Simulation summary

Within HISS, MgPtIn (F-43m) is found to have a computed band gap of 0.00 eV. CuAu-type InGaAs2 was studied in mTASK, where its computed band gap equals 0.81 eV. As measured, Ga0.5In0.5As (alloy) has a band gap of 0.8 eV (polycrystal, 100 K, direct, n = 5e16 to 2.5e18 cm-3, photoconductivity). Within HISS, rhodium dioxide (R-3m) is found to have a computed band gap of 0.00 eV. Within PBEsol+DMFT, AgMnInTe3 (P1) (-1.5% (100) biaxial strain) is found to have a computed band gap of 0.71 eV. Within M06-HF, hexagonal tungsten disilicide (P6222) (uniaxially strained by +1.6% along [11-20], zero transverse strain) is found to have a computed band gap of 4.80 eV. Measurements on WSi2 (hexagonal, P6222) find a band gap of 0.4 eV (film, resistivity vs temperature). BaSrMg4 (Imm2) (on the lattice of BaSrAl4) was studied in PBEsol, where its computed band gap equals 0.00 eV. Fr3CsCuBr3 (Amm2) was studied in HSE06, where its computed band gap equals 2.59 eV. CsVS3 (C2221) was studied in HSE06, where its computed band gap equals 0.33 eV. Within HSE06, scandium(III) selenide (C2/c) is found to have a computed band gap of 1.38 eV. As measured, Sc2Se3 (Fddd) has a band gap of 2.13 eV. Cd2STe (P3m1) was studied in GAM (remark: doubtful: the gap is so narrow that the bands may be crossed or inverted), where its computed band gap equals 0.12 eV. ditungsten carbide (I4/mcm) was studied in r2SCAN, where its computed band gap equals 0.00 eV. In the lab, W2C (hexagonal) shows a band gap of 0 eV (a metal, no gap). Within HISS+SOC, As4O5 (P21/m) is found to have a computed band gap of 3.23 eV. RuTi (R-3m) was studied in LDA, where its computed band gap equals 0.00 eV. Experimentally, RuTi (B2, Pm-3m) has a band gap of 0 eV (a metal, no gap). Within MS0, HfTiN2S (I4mm) (+0.5% (001) biaxial strain) is found to have a computed band gap of 1.16 eV. Cu2HfBr6 (R-3) was studied in RS-DDH, where its computed band gap equals 3.42 eV. cadmium tin arsenide (P-4m2) (+2.4% biaxial strain parallel to (001), zero out-of-plane strain) was studied in r2SCAN, where its computed band gap equals 0.00 eV. Experiment gives unstrained CdSnAs2 (chalcopyrite, I-42d) a band gap of 0.26 eV. Within HSE06, CsCl2 (C2/m) is found to have a computed band gap of 4.09 eV. Within r2SCAN, Sc2InAlN4 (P3m1) is found to have a computed band gap of 2.11 eV. AgCuCdSnSeS3 (P1) (-3% (010) biaxial strain) was studied in r2SCAN, where its computed band gap equals 0.34 eV. TaTi2SiC4 (P3m1) (uniaxial strain ∥ [0001]: -2.4%) was studied in HSEsol, where its computed band gap equals 0.00 eV. In2Ga2AlAs5 (R3m) (at the lattice parameters of In2Ga2AlP5) was studied in HSE12, where its computed band gap equals 1.57 eV. KNaTiF6 (P312) was studied in DD-RSH-CAM, where its computed band gap equals 12.56 eV. Cd4HgS4Te (Imm2) was studied in PBEsol, where its computed band gap equals 0.21 eV. GeSi2 (Imma) (uniaxial strain ∥ [010]: +0.5%) was studied in r2SCAN0, where its computed band gap equals 1.78 eV.